Relaxed structures from a DFT study of the reaction Si-O + CH3OH → Si-OCH3 + H-O of one molecule with one Si-O bond in amorphous HfSiO4

They can include metastable forms, forms that only their symmetry keeps from distorting, and reference structures, such as a clean host or a free molecule. Many lattices were held, and may come from another functional. Learned potentials proposed many of the starting structures, and made any amorphous part.

A cell of the film after the reaction (1 C, 4 H, 18 Hf, 73 O and 18 Si atoms), relaxed in r2SCAN+rVV10:
114
Lattice="11.572 0.3556 0.354 0.3579 11.0321 -0.2844 0.3497 -0.2862 11.2527" pbc="T T T"
Si 4.898 8.728 0.013
Hf 0.731 9.626 -0.04
O 1.356 0.399 0.163
Si 7.379 7.143 0.281
Hf 3.591 0.818 0.365
O 8.296 11.24 0.397
O 5.479 1.374 0.456
O 10.341 9.346 0.465
O 4.214 10.012 0.725
O 11.545 3.703 0.762
O 6.215 8.178 0.757
Si 7.04 1.568 0.861
O 2.51 4.338 1.026
Si 9.532 10.598 1.196
Si 10.993 5.086 1.476
O 10.518 0.543 1.599
Hf 0.405 1.551 1.747
O 8.156 6.827 1.686
O 2.501 1.775 1.848
O 1.455 9.203 1.772
O 0.453 5.523 2.11
O 9.613 4.71 2.166
Si 2.019 5.2 2.261
O 7.095 2.056 2.421
O 7.005 4.665 2.444
H 5.389 6.905 2.395
Si 8.322 5.545 2.643
O 8.936 10.161 2.614
O 3.014 6.344 2.75
O 4.873 3.454 2.958
Si 6.469 3.349 3.197
Si 1.028 9.717 3.24
O 11.634 3.279 3.423
C 5.378 7.36 3.377
H 4.701 8.223 3.362
O 0.752 0.34 3.527
Hf 3.435 2.302 3.456
O 4.377 0.601 3.69
O 2.27 4.341 3.722
H 6.383 7.664 3.677
O 11.115 9.509 3.85
Si 9.585 9.955 4.085
O 8.547 5.768 4.217
Si 3.289 5.774 4.344
O 4.914 6.356 4.305
O 1.807 9.445 4.659
O 6.772 3.368 4.784
O 8.873 8.669 4.753
Hf 0.505 3.369 4.93
O 2.279 2.146 5.102
O 2.172 6.708 5.124
O 9.096 0.259 5.238
O 6.332 10.403 5.222
Si 4.625 0.278 5.256
O 3.954 4.785 5.616
H 5.275 8.678 5.606
O 3.711 10.572 5.612
O 10.875 5.204 5.821
Hf 1.335 0.343 5.94
O 4.825 1.799 5.931
Hf 8.781 5.29 6.062
O 7.201 7.116 6.057
O 4.732 8.072 6.141
O 11.357 2.146 6.201
Si 8.483 8.109 6.209
Hf 5.427 6.144 6.431
Hf 2.692 8.467 6.389
O 8.789 3.251 6.5
O 1.517 4.215 6.626
Hf 0.557 6.123 6.642
Hf 6.6 2.854 6.735
Si 7.017 10.543 6.715
Hf 3.253 3.109 6.806
O 9.578 7.069 6.823
O 0.631 8.17 6.78
Hf 9.536 1.355 6.864
O 11.306 10.962 6.996
O 7.323 0.983 7.093
O 6.937 4.935 7.12
O 8.108 9.422 7.085
O 1.916 10.148 7.34
O 2.352 1.475 7.487
O 2.406 6.652 7.518
O 5.738 10.376 7.662
O 4.919 3.498 7.815
Si 11.759 9.846 8.131
O 4.922 6.159 8.395
O 3.655 8.592 8.391
O 11.405 6.062 8.819
O 10.561 8.969 8.847
Si 4.83 9.648 8.76
O 9.302 1.468 8.852
O 7.254 3.104 8.872
O 0.46 2.135 9.103
Hf 1.713 0.673 9.265
Hf 6.078 4.722 9.311
O 0.655 10.203 9.281
Hf 3.037 6.72 9.393
O 3.674 -0.131 9.708
Si 8.64 2.679 9.664
O 9.652 3.951 9.719
O 2.256 4.697 9.768
O 5.829 8.978 9.822
Hf 11.569 4.294 9.947
O 1.322 7.635 10.158
Hf 10.692 7.553 10.167
O 2.986 2.151 10.412
O 4.716 4.139 10.541
O 8.795 7.473 10.505
Si 3.19 3.72 10.722
O 7.08 5.616 10.729
O 4.132 7.313 10.95
O 8.146 2.365 11.181
O 11.145 5.77 11.427
